First-principles data

Compound  Case  Method  Remark  Result
freestanding (001)-oriented tetragonal ZrO2 (P42/nmc) thin film with a thickness of 6 cation layers  hkl in the 3.6 × 3.6 × 5.2 Å cell setting, 2 HF/26 Å² adsorbed on each face  one-shot HSE06 on r²SCAN+rVV10 orbitals and geometries  not checked against measurements  energy of the crystal that it was cut from relative to the bulk monoclinic (P21/c) phase 96.6 meV per cation
gas-phase reaction Pd(MeCp)(allyl) → Pd(allyl) + MeCp  -  PBE0-D3(BJ)  -  shortest Pd-C distance to the leaving ligand in the reactant 2.262 Å; longest Pd-C distance to the leaving ligand in the reactant 2.407 Å; total Wiberg-Mayer bond order to the leaving ligand 0.74; Bader charge on the leaving ligand in the reactant -0.28 e; electronic dissociation energy to unrelaxed fragments 338 kJ/mol
amorphous InGaZnO4 (cooled at 270 K/ps)  O atom (neighbours Ga at 1.84 Å (which has 4 O), In at 2.05 Å (4 O), In at 2.20 Å (6 O)), defect-free, quenched sample 2, 1 eV broadening, energy scale calibrated to ZnO's measured peak  r²SCAN with half a core hole  not checked against measurements; a learned potential made the glass  peak cross-section of the O K-edge absorption (1st of 3 peaks) 1.04 Mb; peak cross-section of the O K-edge absorption (2nd of 3 peaks) 1.01 Mb; peak cross-section of the O K-edge absorption (3rd of 3 peaks) 0.44 Mb
the gas-phase dissociative ionization e⁻ + 1,4-C6H4F2 → C6H4F (SMILES Fc1cc[c]cc1) + F⁺ + 2 e⁻  parent molecule: 1,4-difluorobenzene  B2GP-PLYP-D3(BJ)//ωB97X-D3(BJ)  this method's mean absolute error is over its lab check's limit  thermochemical threshold energy at 0 K 22.76 eV
the reaction CFO* → CF* + O* on Rh(111)  -  r²SCAN+rVV10//rev-vdW-DF2  the same calculation in rev-vdW-DF2 missed its lab check; the slab's lower magnetic state isn't used  activation barrier from the adsorbed reactant 1.56 eV
amorphous In-Ga-Zn-O (In:Ga:Zn = 5:1:6)  In atom (neighbours O at 2.08, 2.11, 2.12, 2.13 and 2.19 Å; nearest metal Ga at 3.07 Å; 4.79 Å from the defect) at an O vacancy (charge +1; the missing O was bonded to 2 In and 1 Ga; nearest metals Ga at 1.6 Å, In at 2.0 Å, Zn at 3.2 Å, Zn at 3.3 Å and In at 3.3 Å)  HSE06 on r²SCAN geometries  a learned potential made the glass; this form is never the stable one in HSE06  net s spin on the atom (in its PAW sphere) 0.001 electrons; net p spin on the atom (in its PAW sphere) 0.001 electrons; net d spin on the atom (in its PAW sphere) 0.001 electrons
Si dangling bond (three C back-bonds) near the nitrided SiO2/4H-SiC(0001) and (000-1) interfaces  0.7 Å into the 4H-SiC from interface 1, the Si face, (0001), of 4H-SiC against nitrided SiO2, total charge 0, reaction: Si-H + H2O → Si-OH + H2  HSE06 hybrid DFT  one path at one site in one model; not checked against measurements  forward barrier 1.30 eV; reverse barrier 2.52 eV; reaction energy (final less initial state) -1.22 eV
amorphous In-Ga-Zn-O (In:Ga:Zn = 3:1:2)  O atom (bonded to 3 In and 1 Zn; 2.90 Å from the defect) at interstitial H (charge -1; as a hydroxyl; nearest metals Zn at 2.3 Å, Zn at 2.5 Å, In at 2.8 Å, In at 2.8 Å and Zn at 2.9 Å)  r2SCAN meta-GGA  such values missed their lab check; a learned potential made the glass; it may ionize in a larger cell; metals trap two of the electrons, and in HSE06 such forms are almost never as stable as charge +1; the sign means little, as η is near 1  quadrupole coupling C_Q of ¹⁷O 2.98 MHz; field-gradient asymmetry η 0.93